Computed values

- tetragonal SrCaZn in P4/nmm: r²SCAN average volume per atom 34 Å³/atom
- OsAl31Sb8As24 in Cm: r²SCAN+rVV10 average volume per atom 24 Å³/atom
- Sc2Ge in Pnma, (101) surface: r²SCAN specific surface energy 1.3 J/m^2
- ScInS3 in Cmc21, start: r²SCAN: GW (G0W0 from r²SCAN) calculated E<sub>g</sub> 3.3 eV
- RbSrCl3 in R-3, (0001) surface, atoms: as cut: r²SCAN IE (semilocal DFT) 5.63 eV, electron affinity (semilocal DFT) -0.30 eV
- monoclinic BiSc<sub>3</sub>S<sub>6</sub> in P2<sub>1</sub>/m: HSE average volume per atom 21 Å³/atom
- Ruddlesden-Popper Sr2TiO4 in I4/mmm: r²SCAN depth of the hole polaron level 1.59 eV, energy gain upon hole self-trapping 0.52 eV, depth of the self-trapped hole level on O 1.59 eV
- rhombohedral Sr<sub>3</sub>Al<sub>2</sub>O<sub>6</sub> in R-3c: r²SCAN+rVV10 (remark: with most of the surface rearranged) mean surface energy of the equilibrium morphology 1.37 J/m^2, percentage area of the main crystallographic form in the equilibrium habit 27 %, degree of flatness of the equilibrium particle shape 1.001, crystal elongation from the Wulff construction 1, Wulff shape sphericity Ψ 0.95, E<sub>f</sub> of a 5 nm nanoparticle -3.075 eV/atom
- Sb2Se2S in Pnma, (100) surface: HSE06, as a correction to r²SCAN+rVV10 ionisation potential at the HSE06 level 5.53 eV, E<sub>vac</sub> − E<sub>C</sub> (HSE06) 4.14 eV
- rhombohedral Ca<sub>8</sub>YIn<sub>15</sub>O<sub>32</sub> in R-3m: r²SCANh average volume per atom 14 Å³/atom
- triclinic Fe<sub>5</sub>(PO<sub>4</sub>)<sub>4</sub> in P-1: r²SCAN total magnetic moment per atom 0.0 Bohr magnetons per atom
- orthorhombic Nb<sub>7</sub>B<sub>4</sub>C<sub>4</sub> (001) in Immm: r²SCAN workfunction 3.1 eV
- orthorhombic Bi<sub>2</sub>GeO<sub>5</sub> in Cmc2<sub>1</sub>: r²SCAN E<sub>form</sub> -1.5 eV/atom
- BaMn2Si2O7 in C2/c: r²SCAN+U bulk modulus K 67 GPa
- PrTeI in Pmmn: HSE E<sub>form</sub> -1.7 eV/atom
- orthorhombic Pb<sub>5</sub>Bi<sub>3</sub> in Amm2: r²SCAN+rVV10 total magnetic moment per atom 0.0 Bohr magnetons per atom
- Ta5GeSi2 in I4/mcm, (213) surface: r²SCAN (remark: on (213), next to Ta) dissociation barrier of adsorbed H<sub>2</sub>O (r2SCAN) 0.29 eV, DFT-r2SCAN energy of side-by-side H<sub>2</sub>O dissociation products -3.58 eV, TS energy for H<sub>2</sub>O bond scission calculated with the r2SCAN meta-GGA -0.959 eV
- Hf3PdC in Cmcm, (010) surface: r²SCAN workfunction 4.0 eV
- triclinic RuIrSb<sub>4</sub>C<sub>6</sub>O<sub>6</sub>F<sub>26</sub> in P1: r²SCAN+rVV10 (remark: the magnetic order is undecided) total magnetic moment per atom 0.0 Bohr magnetons per atom
- Co15B16As in Cm: r²SCAN shear modulus 114 GPa, modulus of elasticity in tension 302 GPa
- orthorhombic MnFeGa (013) in Pnma: r²SCAN workfunction 4.3 eV
- AgZnAl2 in R-3m, (11-20) surface: r²SCAN workfunction 4.3 eV
- tetragonal Ag<sub>4</sub>SnSe<sub>5</sub> in I4/m: r²SCANh total magnetic moment per atom 0.0 Bohr magnetons per atom
- monoclinic AgMgGaSe<sub>3</sub> in Cm: HSE total magnetic moment per atom 0.0 Bohr magnetons per atom
- cristobalite-like GeSe2 in I-42d, interstitial P: the study of a defect (r²SCAN+rVV10, against HSE06's band edges) formation energy of the defect with the Fermi level at mid-gap, under growth conditions that favour it 1.78 eV, midgap interstitial formation energy E<sub>form</sub> relative to the elemental phase 1.78 eV
- cubic Gd<sub>3</sub>Al<sub>5</sub>O<sub>12</sub> in Ia-3d: HSE calculated minimum direct band gap 5.99 eV [experiment: optical gap = 5.87 eV (garnet, UV/vis absorption)]
- tetragonal VRu<sub>4</sub>Si<sub>3</sub> (100) in P4/mmm: RPBE non-dissociative H<sub>2</sub> adsorption energy with the RPBE functional -0.17 eV
- tetragonal Ti<sub>4</sub>VSn<sub>2</sub>Si in I4/mcm: r²SCAN+rVV10 average volume per atom 17 Å³/atom
- orthorhombic Sr<sub>24</sub>HfGe<sub>7</sub>O<sub>40</sub> in Imm2: r²SCANh calculated E<sub>g</sub> 4.3 eV
- tetragonal BiCoC<sub>3</sub>O<sub>3</sub> in I4<sub>1</sub>/amd, scheme: MBD-FI, parts: molecules: HSE06+MBD-FI (on r²SCAN+rVV10's structures) lattice energy in HSE06+MBD-FI 153.0 kJ/mol
- orthorhombic Hf<sub>3</sub>Ni<sub>4</sub>Ge<sub>2</sub>Si<sub>2</sub> in Immm: r²SCAN density ρ 10.26 g/cc, decomposition energy (negative if stable) 54 meV per atom, E<sub>coh</sub> 5.73 eV/atom, DOS at E<sub>F</sub> 0.35 per eV per atom
- Sc8SnSb5 in I-4: r²SCAN+rVV10 (remark: 45% if the elements aren't told apart) percentage area of the main crystallographic form in the equilibrium habit 22 %